Calculated properties

Cs$_{4}$H$_{2}$FBr (Pmmm, #47) by r2SCAN meta-GGA (remark: doubtful: the cell and its end members may not have kept one structure) => enthalpy of mixing ΔH$_{mix}$ from the Pmmm end members Cs$_{4}$H$_{3}$Br and Cs$_{4}$F$_{3}$Br -10.39 meV atom⁻¹